At the r2SCAN+rVV10 level, LiTlPb₂Cl₆ (space group R3) shows a number of electrons in occupied 6s states per Tl atom of 2.0, a Tl 6s-band center vs. VBM (occupied states) of -3.16 eV, a number of electrons in occupied 6p states per Tl atom of 0.7, a number of electrons in occupied 6s states per Pb atom of 2.0, a Pb 6s-band center vs. VBM (occupied states) of -6.18 eV and a number of electrons in occupied 6p states per Pb atom of 1.2.

At the r²SCAN level, La₂InSn₈ (space group P4/mmm) shows a number of electrons in occupied 5p states per In atom of 1.6, a band center ε_5p − EF of occupied In states of -3.81 eV, a number of electrons in occupied 5s states per Sn atom of 1.5, a band center ε_5s − EF of occupied Sn states of -6.85 eV, a number of electrons in occupied 5p states per Sn atom of 2.4 and a band center ε_5p − EF of occupied Sn states of -2.63 eV.

According to r2SCAN+rVV10, CdGa2Te2Se2 (space group C2) has a number of electrons in occupied 4d states per Cd atom of 10, a Cd 4d-band center vs. VBM (occupied states) of -8.32 eV, a number of electrons in occupied 4s states per Ga atom of 1.1, a Ga 4s-band center vs. VBM (occupied states) of -7.02 eV, a number of electrons in occupied 4p states per Ga atom of 1.8 and a number of electrons in occupied 5s states per Te atom of 1.7.

At the r²SCAN level, Ca₅Au₆ (space group Immm) shows a number of electrons in occupied 5d states per Au atom of 9.9 and a band center ε_5d − EF of occupied Au states of -4.78 eV.

At the r²SCAN level, Co₂HfGe (space group Cmcm) shows a number of electrons in occupied 4p states per Ge atom of 3.2 and a Ge 4p-band center vs. VBM (occupied states) of -4.16 eV.

According to r²SCAN, MgRh₃O₆ (space group P2/m) has a number of electrons in occupied 4d states per Rh atom of 7.2, a band center ε_4d − EF of occupied Rh states of -2.80 eV, a number of electrons in occupied 2p states per O atom of 4.9 and a band center ε_2p − EF of occupied O states of -4.26 eV.

At the r²SCAN level, Sr₃Pt₈Au (space group R3m) shows a number of electrons in occupied 5d states per Pt atom of 9.1, a band center ε_5d − EF of occupied Pt states of -2.95 eV, a number of electrons in occupied 5d states per Au atom of 9.8 and a band center ε_5d − EF of occupied Au states of -3.46 eV.

At the r2SCAN+rVV10 level, Ag₂HgSnI₆ (space group P1) shows a number of electrons in occupied 4d states per Ag atom of 9.9, an Ag 4d-band center vs. VBM (occupied states) of -3.01 eV, a number of electrons in occupied 5d states per Hg atom of 10, a Hg 5d-band center vs. VBM (occupied states) of -6.91 eV, a number of electrons in occupied 5s states per Sn atom of 2.0 and a Sn 5s-band center vs. VBM (occupied states) of -5.35 eV.

According to r²SCAN, ScVRu2 (space group P4/mmm) has a number of electrons in occupied 3d states per Sc atom of 1.9, a band center ε_3d − EF of occupied Sc states of -2.50 eV, a number of electrons in occupied 3d states per V atom of 3.7, a band center ε_3d − EF of occupied V states of -2.89 eV, a number of electrons in occupied 4d states per Ru atom of 7.4 and a band center ε_4d − EF of occupied Ru states of -2.96 eV.

At the r²SCAN level, CdCoIO6 (space group P312) shows a number of electrons in occupied 4d states per Cd atom of 9.9, a Cd 4d-band center vs. VBM (occupied states) of -6.84 eV, a number of electrons in occupied 3d states per Co atom of 7.2, a Co 3d-band center vs. VBM (occupied states) of -1.48 eV, a number of electrons in occupied 5p states per I atom of 1.5 and an I 5p-band center vs. VBM (occupied states) of -7.17 eV.

At the r2SCAN+rVV10 level, PbS₃ (space group P2₁/m) shows a number of electrons in occupied 6s states per Pb atom of 1.9, a Pb 6s-band center vs. VBM (occupied states) of -7.15 eV, a number of electrons in occupied 6p states per Pb atom of 1.7, a number of electrons in occupied 3p states per S atom of 4.2 and a S 3p-band center vs. VBM (occupied states) of -3.53 eV.

According to r2SCAN+U, K₂NaNpCl₆ (space group P2₁/c) has a number of electrons in occupied 3p states per K atom of 6.0, a K 3p-band center vs. VBM (occupied states) of -13.31 eV, a number of electrons in occupied 6d states per Np atom of 1.7, a number of electrons in occupied 5f states per Np atom of 4.2, a Np 5f-band center vs. VBM (occupied states) of -0.27 eV and a number of electrons in occupied 3p states per Cl atom of 5.6.

At the r2SCAN+rVV10 level, C7H6BFO3 (space group P-1) shows a number of electrons in occupied 2p states per O atom of 4.8, an O 2p-band center vs. VBM (occupied states) of -3.53 eV, a number of electrons in occupied 2p states per F atom of 5.3 and a F 2p-band center vs. VBM (occupied states) of -5.49 eV.

At the r2SCAN+rVV10 level, C₂₆H₃₀Cl₂F₂N₄O₂Pd (space group P1̄) shows a number of electrons in occupied 2p states per N atom of 3.5, a N 2p-band center vs. VBM (occupied states) of -5.25 eV, a number of electrons in occupied 1s states per H atom of 0.7, a H 1s-band center vs. VBM (occupied states) of -5.29 eV, a number of electrons in occupied 4d states per Pd atom of 8.7 and a Pd 4d-band center vs. VBM (occupied states) of -1.60 eV.

At the r2SCAN+U level, Am₅V₂O₁₂ (space group C2/m) shows a number of electrons in occupied 2p states per O atom of 4.8 and a band center ε_2p − EF of occupied O states of -4.13 eV.

According to r²SCAN, Na3GaF6 (space group P21/c) has a number of electrons in occupied 4s states per Ga atom of 0.4, a Ga 4s-band center vs. VBM (occupied states) of -4.30 eV, a number of electrons in occupied 4p states per Ga atom of 0.6, a Ga 4p-band center vs. VBM (occupied states) of -2.46 eV, a number of electrons in occupied 2p states per F atom of 5.7 and a F 2p-band center vs. VBM (occupied states) of -0.99 eV.